Calculated properties

According to MACE-MPA-0 (machine-learned potential), B3PAsSb (space group P3m1) (+1.6% uniaxial strain along [0001], other dimensions held) has a strain energy E_s of 3.136 meV/atom and a stress along the uniaxial loading direction (positive for tension) of 4.173 GPa.